First-principles data

| compound | symmetry | theory | remark | V/N [Å³/atom] |
|---|---|---|---|---|
| Ba3Pb5O8 | I4mm | rev-vdW-DF2 | doubtful: it relaxed to a cell whose proportions differ from the given one's by over 8% | 20 |